DFT results

Task: estimate the hybrid DFT (HSE06) result for the (001) surface of LiCaSb in Pnma (ending in Li over Sb, from the bulk band edges).
Answer: VBM depth below vacuum 2.9 eV

Q: What does hybrid DFT (HSE06) give for a (100) slab of C<sub>7</sub>H<sub>9</sub>BrCuN in C2/c (outermost layer Cu, subsurface H, from the bulk band edges)?
A: The VBM depth below vacuum is 5.2 eV.

Q: What does hybrid DFT (HSE06) give for the (010) surface of LaAuO3 in Pbcm (ending in LaO2 over Au, from the bulk band edges)?
A: The VBM depth below vacuum is 6.1 eV.

Q: What does DFT (r2SCAN) give for a (110) slab of NaGaCr<sub>2</sub>O<sub>8</sub> in C2/m (outermost layer a half-occupied layer of O, subsurface Cr, a half-occupied layer of O and 2 O, from the bulk band edges)?
A: The VBM depth below vacuum is 9.6 eV.

Task: estimate the hybrid DFT (HSE06) result for a (110) slab of CuSi<sub>2</sub>P<sub>3</sub> in Cc (outermost layer Cu, subsurface P and Cu, from the bulk band edges).
Answer: VBM depth below vacuum 4.8 eV

Task: estimate the DFT (r2SCAN) result for the (100) surface of La2Si3O9 in C2/m (ending in O over LaO, from the bulk band edges).
Answer: VBM depth below vacuum 6.4 eV

Q: What does DFT (r2SCAN) give for a (10-11) slab of CaIr<sub>2</sub>P<sub>2</sub> in P3<sub>2</sub>21 (outermost layer a half-occupied layer of Ir, subsurface P, from the bulk band edges)?
A: The VBM depth below vacuum is 4.6 eV.

Task: estimate the r2SCAN+U result for a (10-11) slab of 9R-BaMnO<sub>3</sub> (outermost layer Ba, subsurface O, from the bulk band edges).
Answer: VBM depth below vacuum 5.0 eV

Q: What does hybrid DFT (HSE06) give for a (10-10) slab of hexagonal Na<sub>3</sub>Bi in P6<sub>3</sub>/mmc (outermost layer a half-occupied layer of Na, subsurface Na<sub>2</sub>Bi, from the bulk band edges)?
A: The VBM depth below vacuum is 3.0 eV.

Q: What does DFT (r2SCAN) give for a (001) slab of MgZnPtO<sub>4</sub> in Imma (outermost layer Zn, subsurface 2 O, from the bulk band edges)?
A: The VBM depth below vacuum is 4.8 eV.

Task: estimate the hybrid DFT (HSE06) result for the (121) surface of Y2ZnS4 in Pnma (ending in half a plane of S over S, half a plane of S and S, from the bulk band edges).
Answer: VBM depth below vacuum 7.0 eV

Q: What does hybrid DFT (HSE06) give for a (100) slab of Cd<sub>4</sub>TeSe<sub>3</sub> in Pmm2 (outermost layer Cd<sub>2</sub>TeSe, subsurface Cd<sub>2</sub>Se<sub>2</sub>, from the bulk band edges)?
A: The VBM depth below vacuum is 6.0 eV.

Q: What does hybrid DFT (HSE06) give for a (331) slab of Cs<sub>2</sub>GeCl<sub>6</sub> in Fm-3m (outermost layer 2 Cl, subsurface CsCl, from the bulk band edges)?
A: The VBM depth below vacuum is 7.9 eV.

Task: estimate the hybrid DFT (HSE06) result for a (120) slab of Ag<sub>2</sub>CdSiS<sub>4</sub> in Pmn2<sub>1</sub> (outermost layer Ag, subsurface S, Cd (out of CdS), S (out of CdS) and S, from the bulk band edges).
Answer: VBM depth below vacuum 6.0 eV

Task: estimate the DFT (r2SCAN) result for the (110) surface of Ca2Si5N8 in Cc (ending in N (out of SiN2) over Si, from the bulk band edges).
Answer: VBM depth below vacuum 5.5 eV

Q: What does hybrid DFT (HSE06) give for a (103) slab of anti-K2NiF4-type Ba<sub>4</sub>Sb<sub>2</sub>O (outermost layer a half-occupied layer of Ba, subsurface Sb, from the bulk band edges)?
A: The VBM depth below vacuum is 2.0 eV.